Crystal & Case & Method & Remark & Common logarithm of the reaction probability per surface collision from the gas phase at 300 °C, layer blocking not included \\
\hline
the reaction N2H4* → 2 NH2* on Rh(111) precovered with 11.9 F per nm² & 1.01 nm² cell & harmonic transition-state theory on optB88-vdW//rev-vdW-DF2 & the same calculation in rev-vdW-DF2 missed its lab check on clean surfaces' barriers; any barrier to entering the layer is left out & 0.0 \\